Q: What does MACE-MPA-0+D3(BJ) (machine-learned potential) give for Al1 As1 S1 Se3 (P1)?
A: The E_form is -0.35 eV per atom.

Q: What does OFR2 give for In1 Sb1 (C2/m)?
A: The E_form is 0.11 eV per atom.
In the lab, In1 Sb1 (cubic, F-43m) shows a formation enthalpy of -30.5 kJ/mol (298 K).